DFT results

HSE06 gives a defect pair of Mg substituting for B and Si substituting for B in c-boron nitride (charge +1, spin 1/2, about Cs symmetry, nucleus: N with 4 B at 1.56 to 1.57 Å, 2.32 Å from the atom with the most spin) a ¹⁴N principal hyperfine coupling constant (smallest in magnitude) of 0.85 MHz, a principal component of A(¹⁴N) with the second-largest magnitude of 0.94 MHz, a principal ¹⁴N hyperfine coupling constant of largest magnitude of 15.0 MHz and a part of the ¹⁴N hyperfine constant a_iso due to core-electron spin polarization of -4.54 MHz.

HSE06 gives Ge on Al's site next to Zr on Al's site in wurtzite AlN (P63mc) (charge -1, spin 1/2, about Cs symmetry, nucleus: N with 3 Al at 1.85 to 1.89 Å and 1 Zr at 2.14 Å, 2.14 Å from the atom with the most spin, mean of 2 alike) a ¹⁴N principal hyperfine coupling constant (smallest in magnitude) of -1.08 MHz, a principal component of A(¹⁴N) with the second-largest magnitude of -1.40 MHz, a principal ¹⁴N hyperfine coupling constant of largest magnitude of 3.29 MHz and a part of the ¹⁴N hyperfine constant a_iso due to core-electron spin polarization of -0.91 MHz.

HSE06 gives Re substituting for Si in beta-silicon nitride (charge +2, spin 1/2, about Cs symmetry, nucleus: N with 2 Si at 1.78 to 1.80 Å and 1 Re at 1.84 Å, 1.84 Å from the atom with the most spin, mean of 2 alike) a ¹⁴N principal hyperfine coupling constant (smallest in magnitude) of -0.16 MHz, a principal component of A(¹⁴N) with the second-largest magnitude of -4.69 MHz, a principal ¹⁴N hyperfine coupling constant of largest magnitude of -7.52 MHz and a part of the ¹⁴N hyperfine constant a_iso due to core-electron spin polarization of 0.28 MHz.

HSE06 gives a defect pair of Li substituting for Ga and Sc substituting for Ga in gallium(III) nitride (charge -1, spin 1/2, about C1 symmetry, nucleus: N with 3 Ga at 1.94 to 1.95 Å and 1 Li at 2.36 Å, with the most spin) a ¹⁴N principal hyperfine coupling constant (smallest in magnitude) of -7.36 MHz, a principal component of A(¹⁴N) with the second-largest magnitude of -7.43 MHz, a principal ¹⁴N hyperfine coupling constant of largest magnitude of 102 MHz and a part of the ¹⁴N hyperfine constant a_iso due to core-electron spin polarization of -36.9 MHz.

HSE06 predicts that a defect pair of N substituting for O and N substituting for O in monoclinic zirconium oxide (P2₁/c) (charge +2, spin 1, on the O site with 3 Zr at a mean 2.09 Å and the O site with 3 Zr at a mean 2.09 Å, about C1 symmetry, nucleus: N with 1 N at 1.26 Å and 3 Zr at 2.29 to 2.38 Å, part of the defect, 1.26 Å from the atom with the most spin) (remark: the ground state is unsure) has a ¹⁴N principal hyperfine coupling constant (smallest in magnitude) of -10.0 MHz, a principal component of A(¹⁴N) with the second-largest magnitude of 12.1 MHz, a principal ¹⁴N hyperfine coupling constant of largest magnitude of 25.3 MHz and a part of the ¹⁴N hyperfine constant a_iso due to core-electron spin polarization of -18.4 MHz.